Mn5HgCl12 (C2/m)
functional: r2SCAN+U+rVV10
magnetisation: 0.14 T

GaRhFeMn (P-4m2)
functional: DFT-r2SCAN
plasma frequency: 2.92 eV
rms Fermi velocity: 2.67 ×10⁵ m/s
resistivity times mean free path: 21.7 ×10⁻¹⁶ Ω m²
lowest plasma frequency: 2.61 eV
highest plasma frequency: 3.06 eV
resistivity times mean free path along best axis: 18.8 ×10⁻¹⁶ Ω m²

Ba2Co2Ge2N (P-1)
functional: DFT-r2SCAN
remark: metallic, and in good metals electrons carry most of the heat
bulk over shear modulus: 1.93
longitudinal sound speed: 3.82 km/s
transverse sound speed: 2.11 km/s
mean sound speed: 2.36 km/s
Debye temperature: 252 K
minimum lattice thermal conductivity: 0.58 W/(m K)

Pt2Ni2W (C2/m)
functional: DFT-r2SCAN
elastic constant (C44): 161 GPa
elastic constant (C55): 98.5 GPa
elastic constant (C66): 140 GPa
elastic constant (C15): 53.9 GPa
elastic constant (C25): -2.0 GPa
elastic constant (C35): -15.2 GPa